Calculated properties

| compound | symmetry | case | functional | remark | result | expt. |
|---|---|---|---|---|---|---|
| yttrium niobate | P2/c | (001) surface plane, 7.9 Å film | r2SCAN | - | E_vac − E_VBM 7.49 eV | - |
| CrBr3 | R-3 | sheet, 2 layers | r2SCAN | - | E_vac − E_VBM 6.90 eV | - |
| CoFe | Cmmm | (100) surface plane, 4.2 Å film | PBE | - | WF 3.52 eV | - |
| cubic perovskite calcium stannate | - | - | SevenNet-0 (machine-learned potential) | - | aggregate compressional wave velocity V_P 7.201 km s⁻¹; transverse wave speed c_T in a polycrystalline solid 4.092 km s⁻¹; θ_D^el 569.5 K | CaSnO3 (orthorhombic, Pnma): longitudinal speed of sound 6.97 km/s (polycrystal), transverse speed of sound 4.02 km/s (polycrystal) |
| CsAg₃S₂ | C2/m | (100) surface plane, 21.9 Å film | r2SCAN | - | theoretical lowest direct bandgap 0.758 eV | - |
| SrPbTe₂ | R3̄m | (112̄0) surface plane, 7.1 Å film | PBE | - | conduction band minimum below the vacuum level 3.49 eV | - |
| cubic barium fluoride | Fm3̄m | neutral Li at an interstitial site (Liᵢ), 24-atom cell | PBEsol+D3 | doubtful | total magnetic moment per cell 0.001 μ_B; largest on-site spin moment 0.000 μ_B | - |
| hcp ruthenium | - | (112̄0) surface plane, 9.5 Å film | PW91 | doubtful: it includes the strain energy of another functional's geometry | surface energy σ 3.39 J m⁻² | - |
| SnGeSiN₄ | Pm | Bi substitutional on Ge (BiGe) (site 2 of 2), 1 in 4 | PBEsol | - | lattice parameter along the a axis 8.286 Å; unit-cell edge length b 3.155 Å; length of lattice vector c 8.097 Å; average distance from the dopant site to its 4 nearest neighbors 2.217 Å; change in average atomic volume 4.857 % | - |
| B1 hafnium nitride | - | (001) surface plane, 18.2 Å film | r2SCAN+D3(BJ)-ATM | - | surface energy σ 1.85 J m⁻² | - |
| Ga₄SeS₃ | P3m1 | Br substitutional on Se (BrSe), under -2.4% of biaxial strain in the (0001) plane, 1 in 4 | LDA | doubtful: the moment doesn't fit the electron count, so bands are partly filled on this k-mesh | total magnetic moment per cell 0.777 μ_B; largest on-site spin moment 0.046 μ_B | - |
| In₂Ga₃AlAs₆ | Pm | neutral In monovacancy (VIn) (site 1 of 2), 24-atom cell | SCAN | - | theoretical widest gap in the density of states around E_F 0.485 eV; theoretical HOMO-LUMO gap 0.000 eV | - |
| rock-salt CsCl | Fm-3m | (110) surface, 12.2 Å film | PBE | - | conduction band minimum below the vacuum level 1.24 eV | - |
| PbCdSeTe | R3m | - | SevenNet-0 (machine-learned potential) | - | bulk modulus B_0 44 GPa | - |
| Li₂AgP | P6₃/mmc | (0001) surface plane, 15.3 Å film | PBEsol | - | WF 2.00 eV | - |
| RuCuAl₄ | P2₁/m | (100) surface plane, 8.2 Å film | PBEsol | - | D(E) averaged from about 0.2 eV below to about 0.2 eV above E_F 0.459 states/eV per atom | - |
| Hg₃SSeTe | P3m1 | (112̄0) surface plane, 4.5 Å film | PBEsol | doubtful: it includes the strain energy of another functional's geometry | surface energy σ 0.14 J m⁻² | - |
| BSbO4 | I-4 | (100) surface, 12.0 Å film | r2SCAN | - | E_vac − E_VBM 6.73 eV | - |
| RuNi | P4/mmm | (110) surface, 10.9 Å film | r2SCAN+rVV10 | - | D(E) averaged from about 0.2 eV below to about 0.2 eV above E_F 1.384 states/eV per atom | - |
| beryllium fluoride | P6₂22 | (101̄1) surface plane, 13.3 Å film | PBEsol | - | theoretical lowest direct bandgap 6.085 eV | - |
| Sn₄Se₅S₃ | Cm | - | PBE | - | mean atomic volume 26.8 A^3/atom | - |
| brucite H₂MgO₂ | - | neutral O monovacancy (VO), 45-atom cell | HSE06@PBE | - | theoretical widest gap in the density of states around E_F 6.158 eV; theoretical HOMO-LUMO gap 6.158 eV | - |
| TiSnSe4 | P2/m | Bi substituting for Se (next to 1 Sn and 2 Ti), 1 in 16 | LDA | - | substitution energy 0.53 eV | - |
| WMoTe₄ | Cm | - | PBE+D3(BJ) | - | mean atomic volume 24.4 A^3/atom | - |